Computed values

ordered AlAs0.75Sb0.25 [I212121], neutral Al-site vacancy (VAl) (next to 2 As and 2 Sb), 32-atom host supercell, chemical potentials taken from the elemental phases / r2SCAN+D4 / energy of formation 3.4 eV
ordered Ga1.5Al0.5NAs [Pm], neutral Al-site vacancy (VAl), 32-atom host supercell, chemical potentials taken from the elemental phases / r2SCAN+SOC (remark: doubtful: it includes the strain energy of another functional's geometry) / energy of formation 1.5 eV